InScAl₆N₈ in P3m1 by GGA-PBEsol -> hole mass (harmonic mean over directions) 0.832 m_e, shear modulus (Hill average) 80.00 GPa, Young's modulus (Hill average) 209.1 GPa, elastic constant C11 313.2 GPa, elastic constant C12 120.5 GPa
Mg₃HgZn₄S₈ in P3m1 by r²SCAN -> hole mass (harmonic mean over directions) 0.614 m_e
Mg₂CdZnSe₄ in Amm2 by r2SCAN+rVV10 -> hole mass (harmonic mean over directions) 0.461 m_e
LuSc₃O₆ in R3̄ by LDA (remark: doubtful) -> hole mass (harmonic mean over directions) 1.195 m_e
BAl₆P₆As in R3m by GGA-PBEsol -> hole mass (harmonic mean over directions) 0.376 m_e, shear modulus (Hill average) 45.81 GPa, Young's modulus (Hill average) 117.2 GPa, elastic constant C11 149.5 GPa, elastic constant C12 57.19 GPa
SnSiO4 in P2221 by MS1 -> hole mass (harmonic mean over directions) 2.660 m_e
CsRbLi2Hg2Te4 in Cmm2 by r²SCAN -> hole mass (harmonic mean over directions) 1.338 m_e, highest zone-centre vibration of the computed cell 311.9 cm⁻¹, energy of mixing from CsLiHgTe2 and RbLiHgTe2 in the Cmme structure 1.601 meV/atom
CsSnH2Br in Cm by GGA-PBEsol -> hole mass (harmonic mean over directions) 0.652 m_e
Rb₄KH₅ in R3̄m by GGA-PBEsol (remark: doubtful) -> hole mass (harmonic mean over directions) 0.858 m_e
hexagonal SrAl₂O₄ in P6₃22 by r²SCAN (remark: doubtful) -> hole mass (harmonic mean over directions) 2.088 m_e
YInGa2N4 in I-4 by GGA-PBEsol -> hole mass (harmonic mean over directions) 1.278 m_e, shear modulus (Hill average) 51.21 GPa, Young's modulus (Hill average) 137.9 GPa, elastic constant C11 207.0 GPa, elastic constant C12 126.1 GPa
InGa₄AlP₆ in P3m1 by GGA-PBEsol -> hole mass (harmonic mean over directions) 0.294 m_e, shear modulus (Hill average) 46.77 GPa, Young's modulus (Hill average) 117.7 GPa, elastic constant C11 150.5 GPa, elastic constant C12 49.01 GPa
CdSnS₂ in P6₃mc by MS2 -> hole mass (harmonic mean over directions) 0.931 m_e
Mg4Zn2GeO8 in I4/mmm by GGA-PBEsol (remark: doubtful) -> hole mass (harmonic mean over directions) 0.963 m_e
KNaCu₂Se₂ in P3̄m1 by r2SCAN+D4 -> hole mass (harmonic mean over directions) 0.196 m_e
RbSnInBr₄Cl₂ in C2 by r²SCAN -> hole mass (harmonic mean over directions) 4.276 m_e, highest zone-centre vibration of the computed cell 232.9 cm⁻¹